## a-InGaZnO$_4$ cooled at a rate of 270 × 10¹² K/s, In atom (bonded to 6 O at 2.07 to 2.55 Å), non-defective cell, melt-quench realization 3
r²SCAN with semicore states results
remark: such values missed their lab check, which had only other elements; a learned potential made the glass; the sign means little, as η is near 1
QCC C_Q for In-115: 276 MHz